Q: What does PET-OMat-S (machine-learned potential) give for KHI$_2$ (space group I4/mcm)?
A: The bulk modulus is 9 GPa.